Pd3Se8 [R-3], (10-11) surface | the study of adsorption in BEEF-vdW (on RPBE's structures) | BEEF-vdW ensemble uncertainty in the O adsorption energy 0.09 eV | σ(E_ads) of CO from the BEEF-vdW ensemble 0.19 eV | BEEF-vdW ensemble spread of the difference between the O* and CO* binding energies 0.19 eV
MnFeGa2 [I4/mmm], (112) surface, slab: large | the study of adsorption in BEEF-vdW (on RPBE's structures) | BEEF-vdW ensemble uncertainty in the O adsorption energy 0.30 eV
Ir2Pt [P-3m1], (0001) surface | the study of adsorption in BEEF-vdW (on RPBE's structures) | BEEF-vdW ensemble uncertainty in the O adsorption energy 0.17 eV | σ(E_ads) of CO from the BEEF-vdW ensemble 0.12 eV | BEEF-vdW ensemble spread of the difference between the O* and CO* binding energies 0.21 eV
tetragonal Sc5Sb4S [I4/mmm], (001) surface plane | the study of adsorption in BEEF-vdW (on RPBE's structures) | BEEF-vdW ensemble uncertainty in the O adsorption energy 0.33 eV
orthorhombic Ir2Si [Pnma], (013) surface plane | the study of adsorption in BEEF-vdW (on RPBE's structures) | BEEF-vdW ensemble uncertainty in the O adsorption energy 0.17 eV | σ(E_ads) of CO from the BEEF-vdW ensemble 0.12 eV | BEEF-vdW ensemble spread of the difference between the O* and CO* binding energies 0.19 eV
cubic YZr3N4 [Pm-3m], (100) surface plane | the study of adsorption in BEEF-vdW (on RPBE's structures) | BEEF-vdW ensemble uncertainty in the O adsorption energy 0.34 eV
orthorhombic PdSe2, (001) surface plane, slab: large | the study of adsorption in BEEF-vdW (on RPBE's structures) | BEEF-vdW ensemble uncertainty in the O adsorption energy 0.19 eV | σ(E_ads) of CO from the BEEF-vdW ensemble 0.04 eV | BEEF-vdW ensemble spread of the difference between the O* and CO* binding energies 0.19 eV
D03 Fe3Al, (110) surface plane | the study of adsorption in BEEF-vdW (on RPBE's structures) | BEEF-vdW ensemble uncertainty in the O adsorption energy 0.31 eV | BEEF-vdW ensemble uncertainty in the N adsorption energy 0.35 eV | spread of the difference between the N* and O* binding energies across the BEEF-vdW ensemble 0.36 eV
Nb2C [P-3m1], (0001) surface | the study of adsorption in BEEF-vdW (on RPBE's structures) | BEEF-vdW ensemble uncertainty in the O adsorption energy 0.29 eV
orthorhombic Mg3Zr5 [Pmm2], (001) surface plane | the study of adsorption in BEEF-vdW (on RPBE's structures) | BEEF-vdW ensemble uncertainty in the O adsorption energy 0.37 eV
orthorhombic AgGe2Te3 [Immm], (103) surface plane | the study of adsorption in BEEF-vdW (on RPBE's structures) | BEEF-vdW ensemble uncertainty in the O adsorption energy 0.22 eV
cubic Sc2Co21B6 [Fm-3m], (111) surface plane | the study of adsorption in BEEF-vdW (on RPBE's structures) | BEEF-vdW ensemble uncertainty in the O adsorption energy 0.22 eV
MnIr2 [Cmmm], (311) surface, slab: large | the study of adsorption in BEEF-vdW (on RPBE's structures) | BEEF-vdW ensemble uncertainty in the O adsorption energy 0.22 eV
tetragonal LaMn2Si2 [I4/mmm], (103) surface plane, slab: large | the study of adsorption in BEEF-vdW (on RPBE's structures) | BEEF-vdW ensemble uncertainty in the O adsorption energy 0.33 eV
monoclinic Fe2Co5 [C2/m], (112) surface plane | the study of adsorption in BEEF-vdW (on RPBE's structures) | BEEF-vdW ensemble uncertainty in the O adsorption energy 0.22 eV
rhombohedral Ta2Cr2C3 [R-3m], (10-17) surface plane, slab: large | the study of adsorption in BEEF-vdW (on RPBE's structures) | BEEF-vdW ensemble uncertainty in the O adsorption energy 0.27 eV